Calculated properties

crystal & case & theory & remark & result \\
\hline
isolated slab with 6 metal-atom layers built from bulk P21/c Hf0.5Zr0.5O2 in the (111) orientation & Hf and Zr in alternate planes, bare, doped with 1 La for Hf and 1 interstitial H per 49 Å² cell, dopants in the outermost cation layer & r2SCAN+rVV10 & not checked against measurements & energy to dissolve hexagonal La2O3 along with H2O in the host and precipitate monoclinic HfO2 -1.984 eV per La; vacuum-level step change ΔΔE_vac (doped minus undoped, dopant side minus opposite side) -0.98 eV \\
slab model of the orthorhombic Pca21 HfO2 (111) surface (free-standing, 6 cation layers) & polar axis along c, 1×2 supercell (90 Å²) with 2 OH⁻ adsorbed on the positive surface and 2 H⁺ on the negative surface, 2 La substituting for Hf and 1 oxygen vacancy, dopants in the outermost cation layer of the positive polar surface & one-shot HSE06 on r2SCAN+rVV10 orbitals and geometries & not checked against measurements & solution energy E_sol of La from hexagonal La2O3, with release of monoclinic HfO2 -1.681 eV per La \\
isolated slab with 6 metal-atom layers built from bulk P21/c ZrO2 in the (-111) orientation & with 2 H2O taken up on each face, doped with 1 La for Zr and 1 interstitial H per 44 Å² cell, dopants in the middle layers & r2SCAN on r2SCAN+rVV10 geometries & not checked against measurements & energy to dissolve hexagonal La2O3 along with H2O in the host and precipitate monoclinic ZrO2 0.849 eV per La \\